Within PBEsol, SnCaPb2Te4 in P2/m is found to have a mean distance from the Pb site to its 6 nearest neighbours of 3.227 Å.